First-principles data

Q: What does r2SCAN give for HfTiFe4 (P-3m1)?
A: The shortest Fe–Fe bond length is 2.43 Å, the shortest Ti–Fe distance is 2.78 Å and the shortest Hf–Fe distance is 2.88 Å.